Simulation summary

Ta3SiC4 in P-43m (+2.25% shear strain between [001] and [110]) was studied in DFT-PBEsol, where its D(E) averaged from about 0.2 eV below to about 0.2 eV above E$_F$ equals 0.545 states/eV per atom, its strain energy per atom equals 1.723 meV per atom and its τ$_{shear}$ equals 1.879 GPa. monoclinic N$_5$NbTi$_4$ in C2/m (+1% isotropic strain within the (010) plane) was studied in DFT-PBEsol, where its D(E) averaged from about 0.2 eV below to about 0.2 eV above E$_F$ equals 0.422 states/eV per atom, its strain energy per atom equals 3.295 meV per atom and its half-trace of the in-plane stress tensor (compression negative) equals 5.712 GPa. hexagonal Ti$_5$Zr in P$\bar{6}$m2 (under an applied pressure of 10 GPa) was studied in WC, where its D(E) averaged from about 0.2 eV below to about 0.2 eV above E$_F$ equals 0.944 states/eV per atom. monoclinic ordered HfSe$_{0.5}$Te$_{1.5}$ in Pm was studied in RPBE (remark: doubtful), where its D(E) averaged from about 0.2 eV below to about 0.2 eV above E$_F$ equals 0.131 states/eV per atom. Within WC, orthorhombic Ge$_2$NiPt in Pmc2$_1$ (-0.8% isotropic strain within the (001) plane) is found to have a D(E) averaged from about 0.2 eV below to about 0.2 eV above E$_F$ of 0.294 states/eV per atom. rhombohedral AlBi2TiO6 in R3, no. 146 (under +0.75% shear between [11-20] and [0001]) was studied in DFT-PBEsol, where its D(E) averaged from about 0.2 eV below to about 0.2 eV above E$_F$ equals 0.332 states/eV per atom, its strain energy per atom equals 0.144 meV per atom and its τ$_{shear}$ equals 0.532 GPa. simple cubic elemental bismuth was studied in vdW-DF, where its D(E) averaged from about 0.2 eV below to about 0.2 eV above E$_F$ equals 0.631 states/eV per atom and its average band velocity magnitude at E$_F$ equals 15.35 10⁵ m/s. Within TPSS, cubic Fe$_3$NPd in Pm$\bar{3}$m (+1.5% isotropic strain within the (001) plane) is found to have a D(E) averaged from about 0.2 eV below to about 0.2 eV above E$_F$ of 0.759 states/eV per atom, a near-E$_F$ spin polarization of -66.81 % and a largest single-site spin moment (m$_{max}$) of 2.645 μB. Within DFT-PBE, ZrTi in Pm-3m is found to have a D(E) averaged from about 0.2 eV below to about 0.2 eV above E$_F$ of 2.196 states/eV per atom and an average band velocity magnitude at E$_F$ of 3.029 10⁵ m/s. Within DFT-PBE, rhombohedral BiO$_3$Ru in R3c is found to have a D(E) averaged from about 0.2 eV below to about 0.2 eV above E$_F$ of 0.706 states/eV per atom. Within DFT-PBEsol, Y2MnFeO6 in P-6m2 (at 16 GPa) (remark: not the ground state) is found to have a D(E) averaged from about 0.2 eV below to about 0.2 eV above E$_F$ of 0.442 states/eV per atom, a near-E$_F$ spin polarization of -56.52 % and a largest single-site spin moment (m$_{max}$) of 2.945 μB. hexagonal tantalum(III) nitride in P$\bar{6}$2m (+2% isotropic strain within the (0001) plane) was studied in DFT-r2SCAN (remark: doubtful), where its D(E) averaged from about 0.2 eV below to about 0.2 eV above E$_F$ equals 0.088 states/eV per atom. hexagonal AsIr in P6$_3$/mmc was studied in r²SCAN+rVV10, where its D(E) averaged from about 0.2 eV below to about 0.2 eV above E$_F$ equals 0.517 states/eV per atom and its average band velocity magnitude at E$_F$ equals 7.294 10⁵ m/s. Within DFT (LDA), tetragonal InLa$_2$Ni$_2$ in P4/mbm (under +3.38% shear between [100] and [001]) is found to have a D(E) averaged from about 0.2 eV below to about 0.2 eV above E$_F$ of 0.656 states/eV per atom. Within vdW-DF-cx, hexagonal AlAsNP in P$\bar{6}$m2 (with the lattice vectors of AlBNAs) is found to have a D(E) averaged from about 0.2 eV below to about 0.2 eV above E$_F$ of 0.216 states/eV per atom and an average band velocity magnitude at E$_F$ of 12.00 10⁵ m/s. A freestanding sheet of S$_8$SnZr$_3$ was studied in vdW-DF-C09, where its D(E) averaged from about 0.2 eV below to about 0.2 eV above E$_F$ equals 0.068 states/eV per atom and its average in-plane Young's modulus of the sheet equals 64.63 N/m. Within optB88-vdW, alpha-zirconium monosilicide (biaxially strained by +1.5% in the (010) plane, cell otherwise fixed) is found to have a D(E) averaged from about 0.2 eV below to about 0.2 eV above E$_F$ of 0.281 states/eV per atom. trigonal CCr$_3$N$_3$Ta in P3m1 (uniaxially strained by +0.8% along [0001]) was studied in DFT (LDA), where its D(E) averaged from about 0.2 eV below to about 0.2 eV above E$_F$ equals 0.417 states/eV per atom. Within revPBE, trigonal HgSeSn$_2$Te$_2$ in P$\bar{3}$m1 (-1.5% isotropic strain within the (0001) plane) is found to have a D(E) averaged from about 0.2 eV below to about 0.2 eV above E$_F$ of 0.430 states/eV per atom. AlB2-type hafnium diboride in P6/mmm (uniaxial ε_[0001] = +3%, ε$_⊥$ = 0) was studied in WC, where its D(E) averaged from about 0.2 eV below to about 0.2 eV above E$_F$ equals 0.094 states/eV per atom. tetragonal HfRu$_2$Y in P4/mmm (-1.2% isotropic strain within the (001) plane) was studied in rVV10, where its D(E) averaged from about 0.2 eV below to about 0.2 eV above E$_F$ equals 0.400 states/eV per atom and its average band velocity magnitude at E$_F$ equals 7.030 10⁵ m/s. hexagonal Mn$_3$Sn$_2$Ta$_3$ in P$\bar{6}$m2 was studied in DFT-PBE, where its D(E) averaged from about 0.2 eV below to about 0.2 eV above E$_F$ equals 0.841 states/eV per atom, its near-E$_F$ spin polarization equals -16.53 % and its largest single-site spin moment (m$_{max}$) equals 1.875 μB. Within DFT-r2SCAN, trigonal HfN$_3$Ti$_2$ in P$\bar{3}$m1 is found to have a D(E) averaged from about 0.2 eV below to about 0.2 eV above E$_F$ of 0.349 states/eV per atom. hexagonal Co$_3$Fe in P$\bar{6}$m2 was studied in RPBE, where its D(E) averaged from about 0.2 eV below to about 0.2 eV above E$_F$ equals 1.042 states/eV per atom, its average band velocity magnitude at E$_F$ equals 2.561 10⁵ m/s, its near-E$_F$ spin polarization equals -64.38 % and its largest single-site spin moment (m$_{max}$) equals 2.471 μB. orthorhombic AlB$_4$Fe$_4$Ga in Cmmm (spin polarization neglected) was studied in DFT-PBE, where its D(E) averaged from about 0.2 eV below to about 0.2 eV above E$_F$ equals 0.755 states/eV per atom and its relative energy vs. the run started from ferromagnetic order equals 91.23 meV per Fe atom. Within DFT-PBE, rutile-type iridium(IV) oxide (under an applied pressure of 8 GPa) is found to have a D(E) averaged from about 0.2 eV below to about 0.2 eV above E$_F$ of 0.460 states/eV per atom. A sheet of Re2SSe3 (on the lattice of W2SSe3) was studied in DFT-PBEsol, where its D(E) averaged from about 0.2 eV below to about 0.2 eV above E$_F$ equals 0.348 states/eV per atom. WReSe4 in P-6m2 was studied in PBE+D3(BJ), where its D(E) averaged from about 0.2 eV below to about 0.2 eV above E$_F$ equals 0.562 states/eV per atom. Within LDA (VWN), orthorhombic Co$_2$FePt in Pmm2 (uniaxial ε_[010] = +2.4%, ε$_⊥$ = 0) is found to have a D(E) averaged from about 0.2 eV below to about 0.2 eV above E$_F$ of 0.985 states/eV per atom, a near-E$_F$ spin polarization of -53.64 % and a largest single-site spin moment (m$_{max}$) of 2.708 μB. Within DFT (LDA), 3R-TaS2 in R3m is found to have a D(E) averaged from about 0.2 eV below to about 0.2 eV above E$_F$ of 0.745 states/eV per atom and an average band velocity magnitude at E$_F$ of 2.774 10⁵ m/s. tetragonal AlRu$_2$Ta in P4/mmm (under +5.4% shear between [100] and [001]) was studied in DFT (LDA), where its D(E) averaged from about 0.2 eV below to about 0.2 eV above E$_F$ equals 0.242 states/eV per atom, its average band velocity magnitude at E$_F$ equals 4.876 10⁵ m/s, its strain energy per atom equals 15.42 meV per atom and its τ$_{shear}$ equals 6.402 GPa. Within DFT-PBE, cubic AlCu in Pm$\bar{3}$m is found to have a D(E) averaged from about 0.2 eV below to about 0.2 eV above E$_F$ of 0.345 states/eV per atom and an average band velocity magnitude at E$_F$ of 8.955 10⁵ m/s.